Simulation summary

With HSE, we obtain for tetragonal Cu₂ZnBr₄ (space group P-42m, #111) a calculated bandgap energy of 2.77 eV.
Calculations on L21 PrCu₂In with r²SCAN (remark: 4f levels left out) yield a calculated bandgap energy of 0.00 eV.
With HSE, we obtain for triclinic Sn₂Ge₂O₇ (space group P-1, #2) a calculated bandgap energy of 3.14 eV.
Calculations on tetragonal AgZn₂GaSe₄ (space group I-42m, #121) with HSE yield a calculated bandgap energy of 1.84 eV.